Simulation summary

| crystal | system | method | remark | 50 eV total electron ionisation (EI) cross-section [Å²] | 70 eV total electron ionisation (EI) cross-section [Å²] | 100 eV total electron ionisation (EI) cross-section [Å²] | 200 eV total electron ionisation (EI) cross-section [Å²] | 500 eV total electron ionisation (EI) cross-section [Å²] | 1000 eV total electron ionisation (EI) cross-section [Å²] |
|---|---|---|---|---|---|---|---|---|---|
| gaseous HfMe2 | name: dimethylhafnium | binary-encounter-Bethe (BEB) theory on Hartree-Fock orbitals with an ωB97M-V threshold | not checked against measurements; Hartree-Fock's electronic state may differ from DFT's; the spin-orbit correction may lower a closed shell slightly too much | 12.0 | 12.0 | 11.3 | 8.55 | 4.87 | 2.92 |
| gaseous Zr(OMe)2 | name: dimethoxozirconium | binary-encounter-Bethe (BEB) theory on Hartree-Fock orbitals with an ωB97M-V threshold | not checked against measurements; Hartree-Fock's electronic state may differ from DFT's; a ground state's spin is unsure; spin-contaminated | 13.6 | 14.2 | 13.8 | 11.0 | 6.56 | 4.00 |
| gaseous La(SH) | name: (sulfanyl)lanthanum | binary-encounter-Bethe (BEB) theory on Hartree-Fock orbitals with an ωB97M-V threshold | not checked against measurements; its ionization threshold is unsure; Hartree-Fock's electronic state may differ from DFT's; spin-contaminated | 12.6 | 12.0 | 10.8 | 7.70 | 4.20 | 2.47 |
| gaseous IrCp(NMe3) | name: (cyclopentadienyl)(trimethylamine)iridium | binary-encounter-Bethe (BEB) theory on Hartree-Fock orbitals with an ωB97M-V threshold | not checked against measurements; Hartree-Fock's electronic state may differ from DFT's | 28.5 | 29.8 | 28.8 | 22.7 | 13.3 | 8.06 |